DFT results

Q: What does r2SCAN+rVV10 give for a surface O atom (bonded to 3 Al, and to Hf of the adsorbate; 0.2 Å above the adsorbate-free surface's top heavy atom; one of 2 alike) beside intact adsorbed HfCl4 on bare α-Al2O3(1-102) (coverage 0.82 per nm²)?
A: The length of the shortest oxygen–aluminum bond is 1.87 Å, the d<sub>max</sub>(O–Al) is 2.27 Å and the O(surface)-Hf(adsorbate) bond distance is 2.10 Å.